First-principles data

free pair of neutral indium and lutetium atoms, lowest-lying state found, central collision (b = 0), energy in the centre-of-mass frame
functional: scalar-relativistic LDA
remark: not checked against measurements
r_min(E = 1 eV): 2.135 Å
r_min(E = 3 eV): 2.011 Å
r_min(E = 10 eV): 1.778 Å
r_min(E = 30 eV): 1.513 Å
r_min(E = 100 eV): 1.217 Å
r_min(E = 300 eV): 0.963 Å

RhYSi (Pnma), r2SCAN cell and atomic positions, with c > a > b
functional: HSE06
ballistic-limit conductance per cross-sectional area, current crossing the (111) plane: 0.340 ×10¹⁵ S/m²

dehydrated amorphous SiO₂ with strained, exposed Si sites and 1.4 free OH/nm², C atom (bonded to 3 H and Si; C-Si 1.84 Å) of intact adsorbed SiMe3(OEt), areal coverage of 0.69 per square nanometer
functional: PBEsol ΔSCF on r2SCAN+rVV10 geometries
remark: its lab check passed, but had no case like this; one small patch, and a learned potential made the glass; the surface is metastable, as it has a lower form
C 1s XPS binding energy referred to the vacuum level of the surface before adsorption and calibrated to a single measured peak: 289.92 eV

amorphous In-Zn oxide (In:Zn = 5:1), O atom (bonded to 4 In at 2.10 to 2.35 Å), defect-free, quenched sample 1
functional: r2SCAN
remark: such values missed their lab check; a learned potential made the glass
NQCC C_Q for ¹⁷O: -3.06 MHz
η (EFG): 0.47

Al₀.₇₅Sc₀.₂₅N, layered hexagonal, buckling suppressed by constraint, Ga dopant on 16.7% of cation sites, epitaxially strained to the (0001) plane of the wurtzite phase at -2% biaxial strain, single Al₂₈Sc₁₂Ga₈N₄₈ SQS
functional: r2SCAN+rVV10
remark: not checked against measurements
a-axis lattice constant: 3.163 Å
c-axis length: 4.692 Å

bare W(110), surface W atom (bonded to 10 W, and to F of the adsorbate; 0.1 Å above the adsorbate-free surface's top heavy atom; one of 2 alike) beside adsorbed atomic F, coverage 0.88 per nm²
functional: r2SCAN on r2SCAN+rVV10 geometries
ground-state q_Bader(W): 0.24 e
q_Bader(W) with the core hole (hole charge included): -0.30 e

amorphous Al2O3 with 7.2 OH per nm², reaction Mo(CO)6 → Mo(CO)5* + CO at a full inhibitor layer of (dimethylamino)dimethyl(octyl)silane (bound by SiMe2(nOct)(NMe2) + H* → SiC10H23* + C2H7N; 2.7 per nm²), less one molecule per cell,, 1.11 nm² cell, gas at 10 Pa
functional: transition-state theory on rev-vdW-DF2//r2SCAN+rVV10
remark: not checked against measurements; an unconfirmed saddle; one patch of a glass that a learned potential made; the slab has a lower form; with estimated vibrations
Arrhenius activation energy at 250 °C, relative to the adsorbed state: 1.89 eV
lg(k/s⁻¹) for the reaction starting from the adsorbed state, 250 °C: -6.0
decadic logarithm of the reverse reaction rate constant, k in s⁻¹, at 250 °C: 7.1
log10 of the reactive sticking coefficient at 250 °C: -18.6

one added water molecule (whole or as two hydroxyls) in amorphous Ga-Zn oxide (Ga:Zn = 5:1), charge 0, as two hydroxyls, with O bonded to Ga at 1.93 Å, Ga at 2.10 Å, and O bonded to Ga at 1.90 Å, Ga at 1.97 Å
functional: r2SCAN
remark: a learned potential made the glass
harmonic wavenumber of the highest localised defect vibration (host immobilised): 3288 cm^-1
Bader charge averaged over those O atoms: -1.31 e